VZrC2 in P4/mmm; DFT-PBE; E_form: -0.50 eV/atom
FePd2Pt in Pmmm; SevenNet-l3i5 (machine-learned potential); V/N: 14.6 Å^3/atom
TaSe2, sheet, +1.5% uniaxial strain along a shortest lattice vector; DFT-PBE; electronic density of states near the Fermi level (within about 0.2 eV): 0.809 states/eV per atom; E(ε) − E(0): 2.032 meV/atom; uniaxial stress (tension positive): 1.223 N/m
WZr2HfF12 in R-3m; DFT (LDA); V/N: 16.4 Å^3/atom
SbInNi2O6 in R3; PET-OMat-S (machine-learned potential) (remark: not the ground state); V/N: 11.5 Å^3/atom
VInP2Br2 in P-6m2; PBE+D3(BJ); electronic density of states near the Fermi level (within about 0.2 eV): 0.579 states/eV per atom
NiAs-type PtSb in P63/mmc, +2% biaxial strain in the (11-20) plane; revTPSS; electronic density of states near the Fermi level (within about 0.2 eV): 0.504 states/eV per atom
GeS2 in Pa-3; DFT-r2SCAN (remark: doubtful: it includes the strain energy of another functional's geometry); structural energy difference relative to the I-42d form: 462.3 meV/atom